Calculations on a Zn atom (neighbours O at 1.96, 1.98, 2.02, 2.07 and 2.45 Å; nearest metal Ga at 2.93 Å; 2.88 Å from the defect) at interstitial H (charge 0; as H on metal; nearest metals Zn at 1.7 Å, In at 1.9 Å, In at 2.8 Å, Zn at 2.9 Å and Zn at 3.0 Å) in a-In–Ga–Zn–O with cation ratio In:Ga:Zn = 3:1:2 with DFT-r2SCAN (remark: a learned potential made the glass; the structure isn't a minimum in HSE06; the isotropic part lacks core polarization; this form is never the stable one in HSE06) yield a ⁶⁷Zn Fermi contact coupling constant of -11.9 MHz, a smallest-magnitude principal value of the ⁶⁷Zn hyperfine tensor of -10.9 MHz, a ⁶⁷Zn hyperfine coupling A_yy (intermediate-magnitude principal value) of -11.7 MHz and a ⁶⁷Zn hyperfine principal value (largest in magnitude) of -13.3 MHz.

With DFT-PBEsol, we obtain for the band of the Ru-B stretch of B bonded to two Cl and three Ru (mixed with the skeletal bend at B bonded to two Cl and three Ru; one mode per cell) at the reacting site after the step BCl3 → BCl2* + Cl* on bare Ru(0001) (1.0 nm² cell) (remark: not checked against measurements; the product may have lower forms) an I_IR per cell (E ⊥ surface) of 2.0 km/mol.

Calculations on CoCp(CO)2 adsorbed on bare Mo(110) (adsorbed without dissociation, 0.89/nm²) with r²SCAN+rVV10 yield a min. d(Co–Mo), adsorbate Co to surface Mo of 2.59 angstrom, a min. d(C–Mo), adsorbate C to surface Mo of 2.09 angstrom, a min. d(O–Mo), adsorbate O to surface Mo of 2.18 angstrom, a maximum change in Co–C bond length upon adsorption of 0.196 angstrom, a maximum change in C–O bond length upon adsorption of 0.192 angstrom and a maximum adsorption-induced C–C bond length change of 0.022 angstrom.

With r²SCAN+rVV10, we obtain for a stack of WS2, MoS2 and WS2 (bottom to top) in AbA CaC AbA stacking (sites lettered from the bottom, anions in capitals, strained to a common lattice) (remark: not checked against measurements) a number of electrons transferred per unit area from layer 1 to layer 2 above it of -0.80 ×10¹² cm⁻² and a number of electrons transferred per unit area from layer 2 to layer 3 above it of 0.80 ×10¹² cm⁻².

With PBEsol on rescaled r²SCAN geometries, we obtain for a freestanding 0.84 nm (001) film of NiSi (Pnma) (12 atomic layers thick, terminated on each side by Si 0.59 Å above the next Ni plane before relaxation, ordered top-side Cl adsorption at 5.9×10¹⁴ atoms/cm², [100] transport at 300 K) (remark: not checked against measurements) a ballistic conductance normalised to width of 4.40 G₀/nm, a conductance per unit cross-section in the ballistic limit of 0.409 ×10¹⁵ S/m², a bulk-normalized ballistic conductance per area of 0.626 and a σ/σ_bulk (same constant τ) of 0.315.

Calculations on scission of chemisorbed Co(CO) into adsorbed Co and adsorbed CO on Al/Co-terminated CoAl(110) with harmonic transition-state theory on RPBE//rev-vdW-DF2 (remark: the program warned about an electronic state) yield a log10 of the forward rate constant in s⁻¹ at 200 °C of 11.4, a log10 of the forward rate constant in s⁻¹ at 300 °C of 11.6 and a log10 of the forward rate constant in s⁻¹ at 400 °C of 11.7.

With DFT (LDA), we obtain for Ca and Ta co-doped wurtzite AlN (4.17% and 2.08% of cation sites, respectively) (unstressed, one Al₄₅Ca₂TaN₄₈ SQS, uniform polarity inversion across the flat-layer hexagonal state) (remark: the same calculation in r2SCAN+rVV10 missed its lab check; real films switch at far lower fields) an intrinsic switching field from the maximum slope of the energy path, forward of 24.2 MV/cm and a homogeneous-switching coercive field from the path's steepest slope, backward of 24.2 MV/cm.

Calculations on the gas-phase reaction GaBr3(py) → GaBr3 + pyridine (py: pyridine) with a collision-limit estimate on CCSD(T)//PBE0-D3(BJ) (remark: not checked against measurements) yield an upper limit of log10 k∞ (k∞ in s⁻¹) at 200 °C of 2.2, an upper limit of log10 k∞ (k∞ in s⁻¹) at 300 °C of 4.9 and an upper limit of log10 k∞ (k∞ in s⁻¹) at 400 °C of 6.8.